crystal, system, theory, remark, activation barrier relative to the adsorbed state [eV]
α-cristobalite SiO2(101) surface with a single-silanol density of 4.9 nm⁻², "reaction O-La(iPrCp)2* + O3 → O-La(iPrCp)(iPrCpO3)* (oxidant's insertion; following O-H* + La(iPrCp)3 → O-La(iPrCp)2* + iPrCpH; the grafted La is bonded to two O and two OH of the surface), 1.63 nm² cell", r2SCAN+rVV10, not checked against measurements; a barrierless path may exist; a higher saddle may lie on the way; an electron probably moves on adsorption; one determinant describes ozone poorly; the reference surface relaxed to a lower form; the surface has already gained unpaired spins, 0.89